First-principles data

Within r2SCAN+rVV10, a freestanding (001)-oriented antipolar Pbca ZrO2 thin film with a thickness of 6 cation layers (indexed with a = 10.1 Å, b = 5.3 Å, c = 5.1 Å, coverage of 5 H2O per 53 Å² on each surface) (remark: not checked against measurements) is found to have an excess energy over the bulk monoclinic (P21/c) polymorph and free H2O molecules at 0 K of -82.8 meV per cation and a ΔE_bulk of the parent phase relative to the m-phase (P21/c) of 21.0 meV per cation. Within r2SCAN on r2SCAN+rVV10 geometries, a free-standing (-111) slab of monoclinic (P21/c) HfO2 with 2 cation layers (4 H2O(ads) per side per cell, cell area 44 Å²) (remark: not checked against measurements) is found to have an excess energy over the bulk monoclinic (P21/c) polymorph and free H2O molecules at 0 K of -286.6 meV per cation. a t-Hf0.5Zr0.5O2 (110) slab in vacuum (P42/nmc, 6 cation layers) (orientation given in the axes of a 3.6 × 3.6 × 5.2 Å cell, Hf planes alternating with Zr planes, 4 H2O per surface, in-plane cell area 26 Å²) was studied in r2SCAN on r2SCAN+rVV10 geometries (remark: not checked against measurements), where its excess energy over the bulk monoclinic (P21/c) polymorph and free H2O molecules at 0 K equals -178.0 meV per cation and its ΔE_bulk of the parent phase relative to the m-phase (P21/c) equals 114.1 meV per cation.